First-principles data

Crystal  Symmetry  Case  Functional  Remark  Result
Si-I  -  pair made of substitutional Te and substitutional Au, spin-polarized, total moment 1 μB at charge state 0 and 0 μB at charge state -1  HSE06  the carrier changes its orbital on the way; such barriers missed their lab check, and real ones can be far lower  classical electron-capture energy barrier from the crossing of the configuration-coordinate curves, initial charge 0 0.02 eV; Marcus electron-capture barrier, q = 0 0.01 eV; Marcus barrier for hole capture in charge state -1 1.03 eV
the gas-phase reaction MoCl5(NCMe) → MoCl5 + MeCN  -  NCMe: acetonitrile  a collision-limit estimate on ωB97M(2)//PBE0-D3(BJ)  not checked against measurements  log10 of an upper bound on the high-pressure rate constant in s⁻¹ at 200 °C 10.6; log10 of an upper bound on the high-pressure rate constant in s⁻¹ at 300 °C 11.9; log10 of an upper bound on the high-pressure rate constant in s⁻¹ at 400 °C 12.7
wurtzite Ga0.75Sc0.25N with B on 8.33% of the cation sites  -  stress-free, one quasi-random Ga32Sc12B4N48 cell  HSE06  the same calculation in r2SCAN+rVV10 missed its lab check  in-plane optical dielectric constant (perpendicular to c) 5.29; ε∞ (E ∥ c) 5.45
gaseous ZnCl2(C2H4)  -  name: dichloro(ethylene)zinc  ωB97X-D3(BJ)  -  zero-point energy E$_{ZP}$ 1.516 eV
one Mo atom on free-standing monolayer 1H-MoS2 with a vacancy of one Mo and all its six S neighbours  -  -  r2SCAN+rVV10  this method missed its lab check; the empty opening is metastable  E$_{ads}$ at the most favorable site, referenced to the isolated atom, positive for binding 6.50 eV; E$_{TS}$ − E$_{free}$ atom for penetration through the sheet -5.95 eV; energy at the most stable site relative to bulk Mo -0.51 eV; ΔE$_{TS}$ for passing through the sheet (ref. bulk Mo) 0.04 eV; lowest-energy-site energy with respect to an adatom on the pristine monolayer -5.32 eV; energy at the top of the pass-through path measured from the adatom state on the pristine monolayer -4.77 eV
gaseous 1,2,4-triazole  -  C atom (bonded to H and 2 N; C-N 1.32 to 1.36 Å), free gas-phase molecule  HSE06 ΔSCF on r2SCAN+rVV10 geometries  -  vacuum-referenced C 1s core-level binding energy calibrated against one experimental peak 292.21 eV; XPS chemical shift of C 1s vs. C bonded to 4 H in CH$_{4}$(g) 1.37 eV
WCl$_{5}$* + SiCl$_{3}$* → WCl$_{4}$* + SiCl$_{4}$* step on the (112) surface of tetragonal WSi$_{2}$ with Si termination  -  -  rev-vdW-DF2  the saddle is mainly another motion than the bond's breaking; a reactant or product has no intact minimum; further bonds break past the saddle  length of the breaking W-Cl bond in the transition state 2.65 Å; Cl···Si distance in the TS geometry (bond making) 3.38 Å; absolute value of the transition-state imaginary frequency, frozen slab 49 cm^-1; q$_{ads}$(TS), net Bader charge -2.10 e; zero-point energy contribution to the forward activation barrier 0.00 eV
hydrogenated amorphous carbon (a-C:H, 36 at.% H, C$_{96}$H$_{54}$ cell)  -  reaction C=C + HF → C(F)-CH of one molecule with one C=C bond, at one 1.32 Å bond picked as typical, with the attacked C bonded to 3 C, and the double bond's other C to 3 C at angles of 116° and 126° to the bond, before the molecule comes  r2SCAN+rVV10  the glass is a bond-switching model  Bader charge on the attacked C atom 0.12 e; Bader charge of the double bond's other C -0.22 e
N vacancy near the interface of a Si$_{3}$N$_{4}$ layer on the polar faces of GaN  -  GaN(000-1)/a-Si$_{3}$N$_{4}$, N face, interface 2, 4.0 Å into a-Si$_{3}$N$_{4}$, site coordinated by 3 Si, Fermi energy at the GaN valence-band edge, vs. N$_{2}$ molecules  HSE06  one site in one model; not checked against measurements  E$_{f}$ (q = +2) -2.03 eV; E$_{f}$ (q = +1) -0.82 eV; E$_{f}$ (q = 0) 2.86 eV
a-InGaZnO$_{4}$ cooled at a rate of 270 × 10¹² K/s  -  O atom (bonded to 1 In, 1 Ga and 1 Zn; 2.69 Å from the defect) at an O vacancy holding one H (charge -1; as H on metal; the missing O was bonded to 1 In, 1 Ga and 2 Zn; nearest metals Ga at 1.9 Å, Zn at 2.1 Å, In at 2.3 Å, Ga at 2.4 Å and Zn at 2.5 Å)  r²SCAN  not checked against measurements; a learned potential made the glass; metals trap two of the electrons, and in HSE06 such forms are almost never as stable as charge +1; without the cell's charged background, about 0.2 eV higher per unit of positive charge; with the core hole its sign may differ  initial-state O 1s core-level binding energy shift relative to the O average in the defect-free film -0.36 eV; defect-induced initial-state shift in the O 1s binding energy of the same atom 0.21 eV
O-transfer step from adsorbed MoOBr$_{3}$ to the Mo(321) surface, MoOBr$_{3}$* → MoBr$_{3}$* + O*  -  -  harmonic transition-state theory on optB88-vdW//rev-vdW-DF2  the same calculation in rev-vdW-DF2 missed its lab check on barriers; further bonds break past the saddle  lg(k$_{fwd}$/s⁻¹) at 200 °C 7.9; lg(k$_{fwd}$/s⁻¹) at 300 °C 8.9; lg(k$_{fwd}$/s⁻¹) at 400 °C 9.6
ZrN  Fm-3m  Ag on Zr's site  optB86b-vdW on r2SCAN geometries  not checked against measurements  solution energy of Ag relative to bulk Ag and bulk Zr 5.13 eV
ZrSiO4  I41/amd  N on O's site, charge 0, spin 1/2, about Cs symmetry, nucleus: Zr with 7 O at 2.13 to 2.33 Å and 1 N at 2.28 Å, 2.28 Å from the atom with the most spin  HSE06  the isotropic part is numerically unsure by about 3 MHz; the isotropic part lacks core polarization  ⁹¹Zr isotropic hyperfine coupling constant 8.96 MHz
the gas-phase dissociative ionization e⁻ + ReO2F3 → ReOF3 + O⁺ + 2 e⁻  -  -  B2GP-PLYP-D3(BJ)//ωB97X-D3(BJ)  not checked against measurements  thermochemical reaction threshold ΔE(0 K) 19.69 eV
h-BN  P63/mmc  vacancy of B, at the measured lattice, charge -1, spin 1, about D3h symmetry, nucleus: B with 3 N at 1.40 to 1.47 Å, 1.4 Å from the atom with the most spin, mean of 6 alike  HSE06  in a test radical the isotropic part was over 25% off the all-electron value  boron-11 hyperfine tensor eigenvalue closest to zero -1.81 MHz; intermediate-magnitude principal value of the ¹¹B hyperfine tensor -4.35 MHz; principal ¹¹B hyperfine coupling constant with the largest absolute value 5.30 MHz; core-polarization contribution to the ¹¹B isotropic hyperfine coupling constant 0.47 MHz
gaseous RhMe3⁺  -  doublet, cation of: trimethylrhodium  ωB97X-D3(BJ)  -  zero-point energy E$_{ZP}$ 2.951 eV
ScBr3  R-3  -  rev-vdW-DF2  not checked against measurements; has imaginary modes  formation energy (from solid Sc and Br₂ gas) -2.0 eV/atom
amorphous Al$_{2}$O$_{3}$ surface bearing 7.2 OH groups per nm²  -  reaction [C4H9O3P]H* + MoO2Cl2 → [C4H9O3P]MoO2Cl* + HCl at a full inhibitor layer of butylphosphonic acid (bound by BuPO3H2 + OH* → PC4H10O3* + H2O; 5.4 per nm²), less one molecule per cell,, supercell area of 1.11 nm²  ωB97M-V//r2SCAN+rVV10  not checked against measurements; one patch of a glass that a learned potential made; the reference layer relaxed to a lower form; the slab has a lower form  reaction energy before product desorption, relative to the separated reactants -0.50 eV; reaction energy between isolated reactants and isolated products -0.67 eV
isolated slab with 6 metal-atom layers built from bulk P21/c Hf$_{0.5}$Zr$_{0.5}$O$_{2}$ in the (001) orientation  -  interleaved Hf and Zr planes, top and bottom surfaces each with 1 NH$_{3}$ adsorbed per 27 Å² cell  r2SCAN+rVV10  not checked against measurements; sensitive to the arrangement of H  average nearest-neighbour bond length in cation plane 1 starting from the higher-vacuum-level face 2.130 Å; average nearest-neighbour bond length in cation plane 2 starting from the higher-vacuum-level face 2.131 Å; average nearest-neighbour bond length in cation plane 3 starting from the higher-vacuum-level face 2.134 Å; average nearest-neighbour bond length in cation plane 4 starting from the higher-vacuum-level face 2.134 Å; average nearest-neighbour bond length in cation plane 5 starting from the higher-vacuum-level face 2.131 Å; average nearest-neighbour bond length in cation plane 6 starting from the higher-vacuum-level face 2.130 Å
gaseous P(O)H⁺  -  doublet, cation of: hydridooxophosphorus  ωB97X-D3(BJ)  -  harmonic wavenumber of normal mode 1 of 3 in order of increasing frequency 529 cm^-1; harmonic wavenumber of normal mode 2 of 3 in order of increasing frequency 1284 cm^-1; harmonic wavenumber of normal mode 3 of 3 in order of increasing frequency 2004 cm^-1
pre-reactive complex for gas-phase ligand exchange between SiH$_{2}$Cl$_{2}$ and AlH$_{3}$ to form SiH$_{3}$Cl and AlH$_{2}$Cl  -  spin singlet  ωB97M-V//ωB97X-D3(BJ)  not checked against measurements  298 K enthalpy referenced to the isolated reactants -32.3 kJ mol⁻¹
cyclo[CH$_{2}$CH$_{2}$CH$_{2}$CH$_{2}$CH$_{2}$CH$_{2}$]_ads → cyclo[CH$_{2}$CH$_{2}$CH$_{2}$CH$_{2}$CH$_{2}$CH]_ads + H_ads at the iridium (111) surface  -  -  RPBE//rev-vdW-DF2  not checked against measurements  ΔE$_{rxn}$ (species adsorbed separately) 0.28 eV
gaseous nPrSH⁺  -  doublet, cation of: 1-propanethiol  ωB97X-D3(BJ)  -  q$_{Hirshfeld}$(CH$_{3}$ group) 0.09 e; lowest CH$_{2}$ Hirshfeld group charge 0.09 e; most positive Hirshfeld fragment charge of any CH$_{2}$ unit 0.17 e; q$_{Hirshfeld}$(SH group) 0.65 e; Hirshfeld spin density on the CH$_{3}$ group 0.03; lowest net spin N$_{α}$ − N$_{β}$ on one CH$_{2}$ group (Hirshfeld partitioning) 0.03
2,2,6,6-tetramethyl-3,5-heptanedione (enol) adsorbed on Si0.5Ge0.5(100)-(2×1), with one H on each dimer atom  -  coverage 0.41 per nm², reacted: C11H21O2 (with H from the surface, on Si)  RPBE-D3//r2SCAN+rVV10  not checked against measurements; one random arrangement of the alloy; other products may be lower  reactive adsorption energy relative to the gas-phase molecule (negative = exothermic) -1.07 eV
non-crystalline Ga$_{2}$O$_{3}$  -  O atom (bonded to 3 Ga; 3.80 Å from the defect) at an O vacancy (charge 0; the missing O was bonded to 3 Ga; nearest metals Ga at 1.5 Å, Ga at 1.6 Å, Ga at 2.2 Å, Ga at 3.4 Å and Ga at 3.5 Å)  HSE06 on r2SCAN geometries  such values missed their lab check; a learned potential made the glass  ¹⁷O NMR quadrupolar coupling parameter C_Q 5.46 MHz
AlN(0001), with NH2 on three in four of the top Al atoms and NH3 on the rest  -  band of the rock of NH2 bonded to Al (mixed with the torsion of NH2 bonded to Al; the 2nd highest in wavenumber of 3 such; 2 modes per cell), 1.0 nm² cell  rev-vdW-DF2  the slab has an unscreened polarization field  harmonic freq. (intensity-weighted avg.) 759 cm^-1
beta-SiC  -  pair made of a C vacancy defect and an O-on-C substitution, minimum-energy configuration at every charge state  HSE06  not checked against measurements  (+1/0) defect level above the top of the valence band 1.79 eV; dε(+1/0)/dP, referenced to the VBM 5 meV/GPa; pressure coefficient of E$_{C}$ − ε(+1/0) -7 meV/GPa
amorphous WO$_{3}$ with an OH density of 4.1 nm⁻², as a model of native W oxide  -  reaction [C4H12NSi]H* + Hf(NMe2)4 → [C4H12NSi]Hf(NMe2)3* + HNMe2 (Hf(NMe2)4 = tetrakis(dimethylamido)hafnium) at a full inhibitor layer of bis(dimethylamino)dimethylsilane (bound by SiMe2(NMe2)2 + 2 H* → SiC4H13N* + C2H7N; 2.0 per nm²), 1.46 nm² periodic slab, gas held at 10 Pa  transition-state theory on ωB97M-V//r2SCAN+rVV10  not checked against measurements; a structure isn't fully relaxed; from a constrained structure, not a true saddle; one patch of a glass that a learned potential made; other bonds change too; the reference layer relaxed to a lower form; with estimated vibrations  log10(k$_{rev}$/s⁻¹) at 250 °C -7.2; log10 of the reaction probability at 250 °C -17.1
the gas-phase reaction Nb2(CH3O)10 → 2 Nb(CH3O)5  -  -  optB88-vdW//PBE0-D3(BJ)  not checked against measurements  ΔH$_{diss}$ at 298 K 140.7 kJ mol⁻¹
(2×2)-O/Ru(0001) (0.25 ML, hcp hollow)  -  surface Ru atom (bonded to 9 Ru, and to N of the adsorbate; 1.1 Å below the adsorbate-free surface's top heavy atom) beside intact adsorbed SiH3(NMe2), coverage = 0.99/nm2  r2SCAN+rVV10  at best metastable, as a reacted form is lower  d$_{min}$(Ru–Ru) 2.63 Å; longest Ru–Ru bond 2.72 Å; Ru–N bond length to the adsorbate 2.40 Å
diamond-structure Si (Fd-3m) in which In replaces 1.56% of the atoms (N_In = 7.7×10²⁰ cm⁻³)  -  neutral dopants arranged periodically, fixed undoped r2SCAN cell, without spin-orbit interaction  HSE06 on r2SCAN geometries  this method missed its lab check  m*$_{h}$,opt 0.381 m_e; ω$_{p}$ (unscreened) 1.67 eV
Mn–As pair (neutral atoms, isolated)  -  lowest state found, E(AB) − E(A) − E(B)  scalar-relativistic Hartree-Fock  not checked against measurements  V(r = 0.25 Å) 8712.1 eV; V(r = 0.3 Å) 5677.9 eV; V(r = 0.35 Å) 3921.2 eV; V(r = 0.4 Å) 2660.2 eV; V(r = 0.45 Å) 1842.8 eV; V(r = 0.5 Å) 1317.0 eV